Q: What does DFT-r2SCAN give for Ga$_{4}$PdMn (space group P4/nbm)?
A: The heat of formation is -0.21 eV atom⁻¹.

Q: What does HSE06+D3 give for HfSnSe2S (space group Pmn21)?
A: The theoretical smallest valence-to-conduction band separation at the same k-point is 1.14 eV, the theoretical density is 6.68 g/cm3 and the energy above the convex hull of competing phases is 20 meV per atom.

Task: estimate the DFT-r2SCAN result for SnNbHfB (space group P-6m2).
Answer: heat of formation -0.57 eV atom⁻¹

Q: What does r2SCAN+rVV10 give for ReAg$_{2}$Cl$_{6}$ (space group I4/m)?
A: The highest magnetic moment on any atom is 1.74 Bohr magnetons, the magnetization is 0.00 T and the energy of the lowest non-ferromagnetic order relative to the ferromagnetic state is -16.1 meV per magnetic atom.

Task: estimate the DFT-PBE result for Mn$_{8}$Rb$_{2}$Se$_{9}$ (space group C2/m).
Answer: net magnetic moment μ 0.00 Bohr magnetons per atom

Task: estimate the DFT-r2SCAN result for Sr3BeSiP4 (space group C2).
Answer: theoretical band-gap energy 1.42 eV

Q: What does DFT-r2SCAN give for SrY2S4 (space group Cmcm)?
A: The theoretical density is 3.76 g/cm3, the energy above the convex hull of competing phases is 14 meV per atom and the cohesive energy is 5.57 eV atom⁻¹.
In the lab, SrY2S4 (Th3P4 type, I-43d) shows a density of 4.25 g/cm³ (X-ray density).

Q: What does DFT-r2SCAN give for Pt$_{3}$Ir$_{6}$Ca$_{2}$B$_{6}$ (space group C222)?
A: The volume is 14.0 Å3/atom.

Q: What does r2SCAN+rVV10 give for Th2N2S (space group P-3m1)?
A: The volume is 19.2 Å3/atom.

Task: estimate the DFT-PBE result for CrO$_{2}$Cl$_{2}$ (space group Pmmn).
Answer: net magnetic moment μ 0.00 Bohr magnetons per atom

Q: What does DFT-r2SCAN give for Si3As2P (space group P2/m)?
A: The heat of formation is -0.11 eV atom⁻¹.

Q: What does DFT-r2SCAN give for BaLi$_{4}$I$_{5}$ (space group P4/nmm)?
A: The theoretical density is 4.16 g/cm3, the energy above the convex hull of competing phases is 79 meV per atom and the cohesive energy is 2.84 eV atom⁻¹.

Q: What does DFT-r2SCAN give for SnCu$_{3}$Ba$_{4}$O$_{9}$ (space group Pm-3n)?
A: The theoretical density is 6.56 g/cm3, the energy above the convex hull of competing phases is 35 meV per atom and the cohesive energy is 4.87 eV atom⁻¹.

Q: What does DFT-r2SCAN give for SnNi$_{2}$TiSc (space group P4/mbm)?
A: The net magnetic moment μ is 0.00 Bohr magnetons per atom.

Q: What does DFT-PBE give for HfBeN$_{2}$ (space group P3m1)?
A: The volume is 10.5 Å3/atom.

Task: estimate the DFT-r2SCAN result for PdNiF$_{4}$ (space group P2$_{1}$/c).
Answer: highest magnetic moment on any atom 1.68 Bohr magnetons, magnetization 0.00 T and energy of the lowest non-ferromagnetic order relative to the ferromagnetic state -55 meV per magnetic atom

Task: estimate the DFT-HSE06 result for AuTlSe$_{3}$ (space group C2/c).
Answer: theoretical band-gap energy 1.45 eV

Q: What does r2SCAN+U give for TcCoCl$_{6}$ (space group R-3)?
A: The theoretical density is 3.54 g/cm3.

Task: estimate the DFT-r2SCAN result for Ni$_{2}$MgSc$_{3}$Si$_{4}$ (space group Cm).
Answer: theoretical density 4.03 g/cm3, energy above the convex hull of competing phases 45 meV per atom, cohesive energy 4.91 eV atom⁻¹ and DOS at E$_{F}$ 0.48 per eV per atom

Q: What does DFT-PBE give for Ti$_{2}$ON (space group I4$_{1}$/amd)?
A: The heat of formation is -2.05 eV atom⁻¹.

Q: What does DFT-PBE give for cristobalite-type AlPO$_{4}$ (space group I-4)?
A: The theoretical density is 2.10 g/cm3 and the cohesive energy is 5.86 eV atom⁻¹.
In the lab, AlPO4 (trigonal, P3121) shows a density of 2.56 g/cm³ (single crystal, 298 K).

Task: estimate the LAK result for Zn$_{2}$Li$_{5}$P$_{3}$ (space group P3m1).
Answer: net magnetic moment μ 0.00 Bohr magnetons per atom

Task: estimate the DFT-r2SCAN result for WLiRbO$_{4}$ (space group Cc).
Answer: heat of formation -2.40 eV atom⁻¹

Q: What does DFT-r2SCAN give for SmAg5Sb2 (space group P4/nmm) (remark: 4f moments left out)?
A: The net magnetic moment μ is 0.00 Bohr magnetons per atom.